At the transition-state theory on HSE06-D3(BJ)//r2SCAN+rVV10 level, the reaction OMe* + MoCl5 → Cl* + MoCl4(OMe) on α-cristobalite SiO2(101) with 4.9 OCH3 per nm² (1.63 nm² cell, gas at 10 Pa) (remark: not checked against measurements; with estimated vibrations) shows a log10 of the desorption rate constant of the gaseous product in s⁻¹ at 250 °C of 12.7.